## BiO3Ru (Pm-3m, No. 221)
PBEsol+DMFT results
maximum long-time d-shell magnetic moment in the paramagnetic phase: 0.540 μB
highest instantaneous on-site magnetic moment of the d electrons: 1.389 μB
mass enhancement m*/m: 1.726

## Fe4MnNiPd2 (P4/mmm, No. 123), +2.4% uniaxial strain along [100]
PBEsol+DMFT results
maximum long-time d-shell magnetic moment in the paramagnetic phase: 3.419 μB
highest instantaneous on-site magnetic moment of the d electrons: 3.622 μB

## Br4MnRb2 (Fmmm, No. 69), +2% uniaxial strain along [001]
PBEsol+DMFT results
maximum long-time d-shell magnetic moment in the paramagnetic phase: 4.854 μB
highest instantaneous on-site magnetic moment of the d electrons: 4.868 μB

## AlMo3 (Fm-3m, No. 225)
PBEsol+DMFT results
maximum long-time d-shell magnetic moment in the paramagnetic phase: 0.148 μB
highest instantaneous on-site magnetic moment of the d electrons: 1.793 μB
mass enhancement m*/m: 1.141

## CoPt2Cu3 (Pmmm)
PBEsol+DMFT results
maximum long-time d-shell magnetic moment in the paramagnetic phase: 1.380 μB
highest instantaneous on-site magnetic moment of the d electrons: 1.808 μB
mass enhancement m*/m: 2.457

## FeCo4Si (C2/m)
PBEsol+DMFT results
maximum long-time d-shell magnetic moment in the paramagnetic phase: 2.280 μB
highest instantaneous on-site magnetic moment of the d electrons: 2.588 μB

## NbV2P (Cmcm), -2% biaxial strain in the (001) plane
PBEsol+DMFT results
maximum long-time d-shell magnetic moment in the paramagnetic phase: 0.120 μB
highest instantaneous on-site magnetic moment of the d electrons: 1.831 μB
mass enhancement m*/m: 1.215

## AlCo3Mn2 (Cmmm, No. 65)
PBEsol+DMFT results
maximum long-time d-shell magnetic moment in the paramagnetic phase: 3.148 μB
highest instantaneous on-site magnetic moment of the d electrons: 3.394 μB

## ordered Hf0.5Zr0.5NbN2 (P3m1, No. 156)
PBEsol+DMFT results
maximum long-time d-shell magnetic moment in the paramagnetic phase: 0.090 μB
highest instantaneous on-site magnetic moment of the d electrons: 1.680 μB
mass enhancement m*/m: 1.049

## Cu2O6Sn3Zn (P4mm, No. 99), on the lattice of Cd2Sn3ZnO6
PBEsol+DMFT results
maximum long-time d-shell magnetic moment in the paramagnetic phase: 0.016 μB
highest instantaneous on-site magnetic moment of the d electrons: 0.290 μB
mass enhancement m*/m: 1.001

## PTaTi (Pnma, No. 62)
PBEsol+DMFT results
maximum long-time d-shell magnetic moment in the paramagnetic phase: 0.058 μB
highest instantaneous on-site magnetic moment of the d electrons: 1.612 μB
mass enhancement m*/m: 1.064

## AuV (P4/mmm, No. 123)
PBEsol+DMFT results
maximum long-time d-shell magnetic moment in the paramagnetic phase: 1.159 μB
highest instantaneous on-site magnetic moment of the d electrons: 2.276 μB
mass enhancement m*/m: 2.135

## VMnFeGa (F-43m)
PBEsol+DMFT results
maximum long-time d-shell magnetic moment in the paramagnetic phase: 0.685 μB
highest instantaneous on-site magnetic moment of the d electrons: 2.037 μB
mass enhancement m*/m: 1.623

## TaTiRh2 (P4/mmm)
PBEsol+DMFT results
maximum long-time d-shell magnetic moment in the paramagnetic phase: 0.226 μB
highest instantaneous on-site magnetic moment of the d electrons: 1.581 μB
mass enhancement m*/m: 1.149

## CrRh4 (I4/m, No. 87), -2% biaxial strain in the (001) plane
PBEsol+DMFT results
maximum long-time d-shell magnetic moment in the paramagnetic phase: 1.678 μB
highest instantaneous on-site magnetic moment of the d electrons: 2.665 μB
mass enhancement m*/m: 1.998

## CoNi12Pt3 (P4/mmm, No. 123)
PBEsol+DMFT results
maximum long-time d-shell magnetic moment in the paramagnetic phase: 1.456 μB
highest instantaneous on-site magnetic moment of the d electrons: 1.813 μB
mass enhancement m*/m: 2.382